[HSE] ordered PbS0.4Se0.6 [Immm], (010)-oriented surface, 12.1 Å film: ionization potential = 4.76 eV
[BLYP] PtPdAgB [R3m], (11-20)-oriented surface, 9.2 Å film: work function = 4.19 eV
[GGA-PBEsol] Fr2ScAgCl6 [I4/mmm], sulfur dopant on a chlorine site, 1 in 18: substitution energy = 2.79 eV
[r²SCAN] Sc2Ag2SnS6 [C2/m], (010)-oriented surface, 5.6 Å film: mean distance to the nearest neighbour = 2.540 Å, distance between the film's outermost nuclei = 3.762 Å, shortest distance between two atoms = 2.488 Å
[GGA-PBEsol] WV2O6 [P42/mnm], silver dopant on a tungsten site, 1 in 4: lattice constant a = 4.615 Å, lattice constant c = 8.764 Å, mean distance from the doped site to its 6 nearest neighbours = 2.212 Å, change in volume per atom = 1.154 %
[HSE06+D3(BJ)] ordered ZnSe0.75Te0.25 [Pmm2], chlorine dopant on a tellurium site, 1 in 4 (remark: doubtful: it includes the strain energy of another functional's geometry): substitution energy = 0.57 eV
[MACE-MPA-0 (machine-learned potential)] Na2LiRhH6 [Fm-3m], magnesium dopant on a lithium site, 1 in 4: substitution energy = 0.78 eV
[HSE] β-Nb2C [P-31m], (10-10) surface, 20.2 Å film: density of states within about 0.2 eV of the Fermi level = 0.363 states/eV per atom
[GGA-PBEsol] thorium disulfide [Fm-3m], (110)-oriented surface, 11.7 Å film: surface energy = 0.77 J/m²
[r2SCAN+rVV10] CdI2-type silicon disulfide [P-3m1], nickel dopant on a silicon site, 1 in 9: substitution energy = 0.64 eV
[GGA-PBEsol] Hf2ZnC [P21/m], neutral Hf interstitial, 32-atom cell: density of states within about 0.4 eV of the Fermi level = 0.391 states/eV per atom
[GGA-PBEsol] Pt5NiCu4 [P4/mmm]: volume = 13.2 Å³ per atom
[vdW-DF2] Ti2Co2Cu [P4/mbm]: density of states within about 0.4 eV of the Fermi level = 0.798 states/eV per atom
[HSE] HfNb6Mo2, (001) slab, about 9 Å thick (on the ordered crystal's own axes), with Ti for the outermost Nb: density of states within about 0.2 eV of the Fermi level = 0.734 states/eV per atom
[r2SCAN+D3(BJ)-ATM] Y4Bi3PS4 [I-42m]: volume = 23.6 Å³ per atom
[HSE] Na2PbI4 [Cmmm], gallium dopant on a lead site, 1 in 4: calculated widest gap near the Fermi level = 1.667 eV, calculated gap between filled and empty levels = 0.673 eV, net spin moment of the cell = 1 μB, largest spin moment on one atom = 0.356 μB
[HSE] Ga5Al2P4Sb3 [Cm], neutral aluminum antisite on the gallium site (site 4 of 5), 42-atom cell, from the pure elements (remark: doubtful: it includes the strain energy of another functional's geometry): defect formation energy = -0.13 eV
[GGA-PBEsol] CaAg2GeS4 [I222]: volume = 20.9 Å³ per atom
[HSE] AlIn2Si3C3N3 [P31m]: calculated band gap = 3.38 eV
[SevenNet-0+D3(BJ) (machine-learned potential)] MgZnSiO4 [Cm]: volume = 11.2 Å³ per atom
[HSE] orthorhombic perovskite scandium aluminate, manganese dopant on an aluminum site, 1 in 8: lattice constant a = 5.215 Å, lattice constant b = 7.318 Å, lattice constant c = 4.920 Å, mean distance from the doped site to its 6 nearest neighbours = 1.977 Å, change in volume per atom = 1.511 %
[SCAN+rVV10] Mg5La2Sc [I4/mmm]: density of states within about 0.2 eV of the Fermi level = 0.888 states/eV per atom
[GGA-PBEsol] Hf5Te4 [I4/m], (101)-oriented surface, 7.0 Å film: density of states within about 0.2 eV of the Fermi level = 0.800 states/eV per atom
[vdW-DF] ScMnPt2 [I4/mmm], (100) surface, 8.2 Å film: net moment = 1.08 μB per atom
[GGA-PBEsol] WMoCr [P3m1], (11-20)-oriented surface, 8.6 Å film: density of states within about 0.2 eV of the Fermi level = 0.954 states/eV per atom
[r2SCAN+rVV10+SOC] V3Co [Pm-3n], As substituting for V, 1 in 24: density of states within about 0.4 eV of the Fermi level = 0.922 states/eV per atom
[HSE] RhNi3 [Pm-3m], (111)-oriented surface, 4.1 Å film (remark: doubtful: the run may have ended in a false, metastable or unconverged electronic or spin state): work function = 4.35 eV
[r2SCAN+rVV10] Ni3CuS8 [R-3], zinc dopant on a nickel site, 1 in 6 (remark: doubtful: the cells may be in different spin or electronic states, so their differences needn't come from the stated change): density of states within about 0.4 eV of the Fermi level = 0.271 states/eV per atom
[HISS] TaCo4Cu [F-43m], neutral cobalt-site vacancy, 24-atom cell (remark: doubtful: the run may have ended in a false, metastable or unconverged electronic or spin state): density of states within about 0.4 eV of the Fermi level = 0.350 states/eV per atom, spin polarisation near the Fermi level = -9.11 %, net spin moment of the cell = 25 μB, largest spin moment on one atom = 2.021 μB
[HSE] Ti6NiBi2 [P31m], neutral oxygen at an interstitial site, 27-atom cell: density of states within about 0.4 eV of the Fermi level = 0.573 states/eV per atom
[GGA-PBEsol] B4P2AsSb [R3m], (11-20)-oriented surface, 6.7 Å film: surface energy = 1.47 J/m²
[HSE] silver chloride [R3m], (11-20)-oriented surface, 10.4 Å film: ionization potential = 7.31 eV [measured: AgCl (Fm-3m): ionisation energy 7.55 eV (UPS)]